Computed values

When C on O's site in HfO2 (Pca21) (on the O site with 4 Hf neighbours at a mean 2.18 Å, net spin 0 μB at charge +6 and 1 μB at charge +5, in a metastable form at charge +6) is calculated with HSE06 (remark: it has rearranged away from the named sites; one charge is never the lowest (negative U); an unsure charge correction; a lower structure may be missing), the configuration-coordinate difference ΔQ between the q = +6 and q = +5 equilibrium geometries is 3.13 amu^½ Å and the largest atom displacement on changing charge state, +6/+5 is 0.28 Å.
When a substitutional Tc impurity at the Si site in beta-Si3N4 (No. 176) (charge +2, spin 1/2, about Cs symmetry, nucleus: Si with 4 N at 1.71 to 1.78 Å, 3.05 Å from the atom with the most spin) is calculated with r²SCAN on HSE06 geometries, the Voronoi spin population of the atom is 0.011 electrons.